Calculated properties

clean Si₀.₅Ge₀.₅(001)-(2×1) surface of a layer commensurate with the silicon lattice (−2.0% in-plane strain), reaction PH3(g) → PH2* + H* (dissociative adsorption) at the two atoms of one dimer (bare Si and bare Si), periodic surface cell, 2.36 nm²
functional: transition-state theory on HSE06-D3(BJ)//r2SCAN+rVV10
remark: r2SCAN+rVV10 missed its lab check on barriers; one random arrangement of the alloy
log10 of the number of barrier crossings per second per free site from the gas at 1 Torr, 800 °C: 4.6
log10 of the number of barrier crossings per second per free site from the gas at 1 Torr, 1000 °C: 4.3
log10 of the rate constant in s⁻¹ from the adsorbed state at 400 °C: 5.8
log10 of the rate constant in s⁻¹ from the adsorbed state at 600 °C: 7.3
log10 of the rate constant in s⁻¹ from the adsorbed state at 800 °C: 8.3
log10 of the rate constant in s⁻¹ from the adsorbed state at 1000 °C: 9.0

H-covered silicon (001) surface with 2×1 periodicity, apart from the reaction site, containing one C atom in the nearest like top-layer site not bonded to the reaction site, reaction SiHCl3(g) → SiHCl2* + Cl* (dissociative adsorption) at the two atoms of one dimer (bare Si and bare Si), periodic surface cell, 2.36 nm²
functional: transition-state theory on rev-vdW-DF2//r2SCAN+rVV10
remark: r2SCAN+rVV10 missed its lab check on barriers
log10 of the number of barrier crossings per second per free site from the gas at 1 Torr, 400 °C: 1.9
log10 of the number of barrier crossings per second per free site from the gas at 1 Torr, 600 °C: 1.8
log10 of the number of barrier crossings per second per free site from the gas at 1 Torr, 800 °C: 1.8
log10 of the number of barrier crossings per second per free site from the gas at 1 Torr, 1000 °C: 1.8
log10 of the rate constant in s⁻¹ from the adsorbed state at 400 °C: 9.9
log10 of the rate constant in s⁻¹ from the adsorbed state at 600 °C: 10.4

H-covered AlN(0001), reaction Al(CH3)3(g) + H* → Al(CH3)2* + CH4(g) (exchange with a surface group; the molecule's C atom bonds to the surface group's H atom, and the rest of the molecule stays on the surface) at a surface Al atom, H on three top atoms in four, 1.00 nm² cell
functional: transition-state theory on RPBE//r2SCAN+rVV10
remark: not checked against measurements; other bonds change too
log10 of the number of barrier crossings per second per free site from the gas at 1 Torr, 1100 °C: -5.1
log10 of the number of barrier crossings per second per free site from the gas at 1 Torr, 1350 °C: -4.3
log10 of the number of barrier crossings per second per free site from the gas at 1 Torr, 1600 °C: -3.8

H-passivated Si(001)-(2×1) with +3.0% biaxial in-plane strain, reaction Ge2H6(g) + H* → GeH3* + GeH4(g) (exchange with a surface group; the molecule's Ge atom gives one of its own H atoms to the leaving group, and takes the surface's) at a surface Si atom, periodic surface cell, 2.51 nm²
functional: transition-state theory on ωB97M-V//r2SCAN+rVV10 with a CCSD(T) cluster correction
remark: not checked against measurements
log10 of the number of barrier crossings per second per free site from the gas at 1 Torr, 400 °C: -7.0
log10 of the number of barrier crossings per second per free site from the gas at 1 Torr, 600 °C: -4.6
log10 of the number of barrier crossings per second per free site from the gas at 1 Torr, 800 °C: -3.0
log10 of the number of barrier crossings per second per free site from the gas at 1 Torr, 1000 °C: -1.9
log10 of the rate constant in s⁻¹ from the adsorbed state at 400 °C: 0.3
log10 of the rate constant in s⁻¹ from the adsorbed state at 600 °C: 3.4

hydroxylated α-cristobalite SiO₂(101) (4.9 OH/nm², single silanols), etch step (*O)3Si(CF3) + H2O(g) → (*O)3Si(OH) + CHF3(g) (H2O replacing CF3), supercell cross-section 1.63 nm²
functional: transition-state theory on HSE06-D3(BJ)//r2SCAN+rVV10 with a CCSD(T) cluster correction
remark: r2SCAN+rVV10 missed its lab check on barriers; a higher saddle may lie on the way
decadic logarithm of the barrier-crossing frequency per vacant site in s⁻¹ from the gas at 1 Torr and 25 °C: -19.7
decadic logarithm of the barrier-crossing frequency per vacant site in s⁻¹ from the gas at 1 Torr and 250 °C: -10.5
decadic logarithm of the barrier-crossing frequency per vacant site in s⁻¹ from the gas at 1 Torr and 600 °C: -5.5
log10 of the rate constant in s⁻¹ for reaction from the adsorbed state at 25 °C: -17.7
log10 of the rate constant in s⁻¹ for reaction from the adsorbed state at 250 °C: -5.1
log10 of the rate constant in s⁻¹ for reaction from the adsorbed state at 600 °C: 1.5

bare amorphous InGaZnO4, etch step CH2F2(g) → CH2F (on 1 O) + F (on 2 Zn) (CH2F2 breaking its C-F bond), 1.16 nm² cell
functional: transition-state theory on HSE06-D3(BJ)//r2SCAN+rVV10
remark: not checked against measurements; one patch of a glass that a learned potential made
decadic logarithm of the barrier-crossing frequency per vacant site in s⁻¹ from the gas at 1 Torr and 250 °C: -7.5
decadic logarithm of the barrier-crossing frequency per vacant site in s⁻¹ from the gas at 1 Torr and 600 °C: -3.6
log10 of the rate constant in s⁻¹ for reaction from the adsorbed state at 25 °C: -14.7
log10 of the rate constant in s⁻¹ for reaction from the adsorbed state at 250 °C: -2.9
log10 of the rate constant in s⁻¹ for reaction from the adsorbed state at 600 °C: 3.3

Pt(111), with a quarter layer of O in fcc hollows (2×2), etch step *Pt + *OH + HF(g) → *Pt-F + H2O(g) (HF turning OH into H2O; once the site has reacted with 1 HF), 1.07 nm^2 surface supercell
functional: transition-state theory on rev-vdW-DF2//r2SCAN+rVV10
remark: not checked against measurements; a lower path may exist; its electronic state is in doubt; the products lie above the transition state
common logarithm of the reaction frequency per free site in s⁻¹ at 600 °C, gas supplied at 1 Torr: 4.8
log10 of the rate constant (s⁻¹) from the adsorbed state at 25 °C: 11.6
log10 of the rate constant (s⁻¹) from the adsorbed state at 250 °C: 12.1
log10 of the rate constant (s⁻¹) from the adsorbed state at 600 °C: 12.3

(0001)-oriented β-Si₃N₄ with a mixed surface termination of F (6.0 per nm²) and NH (6.0 per nm²), etch step (*N)SiF3 + CHF3(g) → *N(CHF2) + SiF4(g) (CHF3 breaking the last Si-N back bond; once the site has reacted with 2 HF), 1.50 nm^2 surface supercell
functional: transition-state theory on HSE06-D3(BJ)//r2SCAN+rVV10
remark: r2SCAN+rVV10 missed its lab check on barriers; a lower path may exist
common logarithm of the reaction frequency per free site in s⁻¹ at 25 °C, gas supplied at 1 Torr: -55.7
common logarithm of the reaction frequency per free site in s⁻¹ at 250 °C, gas supplied at 1 Torr: -31.5
common logarithm of the reaction frequency per free site in s⁻¹ at 600 °C, gas supplied at 1 Torr: -18.4
log10 of the rate constant (s⁻¹) from the adsorbed state at 25 °C: -49.2
log10 of the rate constant (s⁻¹) from the adsorbed state at 250 °C: -23.4
log10 of the rate constant (s⁻¹) from the adsorbed state at 600 °C: -9.6

Ge(100)-(2×1), with one F on each dimer atom, etch step (*Ge)2GeF2 + HF(g) → (*Ge)GeF3 + *GeH (HF breaking the Ge-Ge back bond; once the site has reacted with 1 F2), 1.28 nm² cell
functional: transition-state theory on r2SCAN+rVV10
remark: this method missed its lab check on barriers
decadic logarithm of the barrier-crossing frequency per vacant site in s⁻¹ from the gas at 1 Torr and 25 °C: -17.3
decadic logarithm of the barrier-crossing frequency per vacant site in s⁻¹ from the gas at 1 Torr and 250 °C: -8.4
decadic logarithm of the barrier-crossing frequency per vacant site in s⁻¹ from the gas at 1 Torr and 600 °C: -3.6
log10 of the rate constant in s⁻¹ for reaction from the adsorbed state at 25 °C: -16.4
log10 of the rate constant in s⁻¹ for reaction from the adsorbed state at 250 °C: -3.7
log10 of the rate constant in s⁻¹ for reaction from the adsorbed state at 600 °C: 3.1

clean β2(2×4) reconstruction of GaAs(001), reaction GaCl3(g) → GaCl2* + Cl* (dissociative adsorption; GaCl2 goes to the Ga atom and Cl to the As atom) at a threefold atom at the trench's edge and the dimer atom that it bears (bare Ga and bare As), periodic surface cell, 2.55 nm²
functional: transition-state theory on r2SCAN+rVV10
remark: this method missed its lab check on barriers; one fragment hasn't reached its own site
log10 of the number of barrier crossings per second per free site from the gas at 1 Torr, 550 °C: 0.1
log10 of the number of barrier crossings per second per free site from the gas at 1 Torr, 700 °C: 0.4
log10 of the rate constant in s⁻¹ from the adsorbed state at 400 °C: -0.5
log10 of the rate constant in s⁻¹ from the adsorbed state at 550 °C: 2.0
log10 of the rate constant in s⁻¹ from the adsorbed state at 700 °C: 3.8

clean Si(001)-(2×1) with a subsurface Ga atom under the reaction site, reaction AsH3(g) → AsH2* + H* (dissociative adsorption) at the two atoms of one dimer (bare Si and bare Si), periodic surface cell, 2.36 nm²
functional: transition-state theory on RPBE//r2SCAN+rVV10
remark: r2SCAN+rVV10 missed its lab check on barriers
log10 of the number of barrier crossings per second per free site from the gas at 1 Torr, 400 °C: 1.1
log10 of the number of barrier crossings per second per free site from the gas at 1 Torr, 600 °C: 1.4
log10 of the number of barrier crossings per second per free site from the gas at 1 Torr, 800 °C: 1.7
log10 of the number of barrier crossings per second per free site from the gas at 1 Torr, 1000 °C: 1.9